Simulation summary

crystal, space group, case, method, remark, surface energy σ [J/m2]
Al3Cu2CoZrHf2(0 1 0) surface, "Amm2, no. 38", 11.1 Å slab, PET-OMat-S (machine-learned potential), -, 1.85
Al2C(11-20) surface, "P-3m1, no. 164", 6.2 Å slab, DFT (PBEsol), -, 2.00
InZnAsTe(11-20) surface, "R3m, no. 160", 10.7 Å slab, optB86b-vdW, doubtful: it includes the strain energy of another functional's geometry, 0.53
AuBa2(0 0 1) surface, "Fd-3m, no. 227", 9.9 Å slab, SevenNet-0 (machine-learned potential), -, 0.17
Rb4CsI5(0 0 1) surface, "Immm, no. 71", 13.0 Å slab, PET-OMat-S (machine-learned potential), -, 0.14
CaIrNiP2, I-4m2, "(100) surface, 5.9 Å film", PET-OMat-S (machine-learned potential), -, 0.89
InLa2(0 0 1) surface, "Pnma, no. 62", 4.9 Å slab, SevenNet-0 (machine-learned potential), doubtful, 0.58
AuScBaS3(0 1 0) surface, "P21/m, no. 11", 3.9 Å slab, HISS, doubtful: it includes the strain energy of another functional's geometry, 0.34
Au2PdLa3Mg3(10-10) surface, "P-62m, no. 189", 20.1 Å slab, HISS, doubtful: it includes the strain energy of another functional's geometry, 1.07
AgPt(1 1 0) surface, "P4/nmm, no. 129", 3.9 Å slab, r2SCAN meta-GGA, -, 1.62
ZrSSe(0 1 0) surface, "Pnma, no. 62", 7.7 Å slab, HSE06 hybrid DFT, -, 0.70
MnCr2V(1 0 0) surface, "I4/mmm, no. 139", 8.0 Å slab, DFT (PBEsol), -, 3.44